First-principles data

crystal, symmetry, case, functional, remark, result
Mg3YCu3(0001) surface, P6_3/m, 4.4 Å thick layer, HSE06, -, work function φ 3.9 eV
Sr5Ca3Si4, Pm, "neutral Sr vacancy (site 1 of 5), 24-atom cell, from the pure elements", LDA, doubtful: it includes the strain energy of another functional's geometry, defect formation energy 3.3 eV
MgAu7Al2, Fmmm, "Ag substituting for Au (11-fold site), 1 in 21", PBEsol, -, energy of substitution 0.3 eV
monoclinic LaTaO4, -, -, HSE06, -, calculated largest gap near EF 4.996 eV; calculated ε(lowest unoccupied) − ε(highest occupied) 4.996 eV
Y3Cu2Al, P4/mmm, "neutral Al-site vacancy (VAl), 24-atom supercell, referenced to the pure elements", r²SCAN, -, defect formation energy 1.7 eV
Ti2RhSi2(100) surface, P4/mbm, 6.1 Å thick layer, PBEsol, -, surface energy 2.5 J m-2
ZnIr2Se4, I4_1/amd, "Sb at the Se position (SbSe), substituted fraction x = 1/16", LDA, -, calculated largest gap near EF 0.217 eV; calculated ε(lowest unoccupied) − ε(highest occupied) 0.000 eV
Y2Sc2O, P4/mmm, "In at the Sc position (InSc) (12-fold site), substituted fraction x = 1/12", HSE06, -, density of states N(E) averaged over approximately EF ± 0.4 eV 0.696 states/eV per atom
SrZn4O5, C2/m, -, r²SCAN, -, calculated density 6.211 g cm⁻³; average nearest-neighbor distance 2.121 Å; a 10.17 Å; unit-cell parameter b 3.114 Å; lattice parameter c 8.070 Å; lattice parameter β (conventional cell) 116.1 deg
TaWCr2, Fm-3m, -, MACE-MPA-0 (machine-learned potential), without LO-TO splitting, ω_max(Γ) 274 cm⁻¹
Pb2Se5, P1, "neutral Se-site vacancy (VSe) (site 4 of 5), 35-site supercell", r²SCANh, -, calculated largest gap near EF 1.063 eV; calculated ε(lowest unoccupied) − ε(highest occupied) 1.063 eV
AgInS2O8, C2/m, -, MACE-MPA-0 (machine-learned potential), -, B0 39 GPa